DFT results

[vdW-DF3-opt1] CaRhSb2 (P4/nmm), (100) surface, 4.3 Å film (remark: doubtful): average DOS within approximately ±0.2 eV of the Fermi level = 0.926 states/eV per atom
[HSE] PdNi (P3m1), (11-20) face, 7.9 Å thick film: calculated electronic band gap = 0.00 eV
[GGA-PBEsol] ordered CdSe0.5Te0.5 (P4/nmm), (100) face, 8.3 Å thick film: ionization potential = 4.72 eV
[HSE12s] HfTiP (P31m), Mn_Hf, site fraction 1/9: average DOS within approximately ±0.4 eV of the Fermi level = 0.461 states/eV per atom, spin polarization around the Fermi energy = -4.75 %, net spin magnetization integrated over the cell = 3.467 Bohr magnetons, maximum local spin moment = 4.363 Bohr magnetons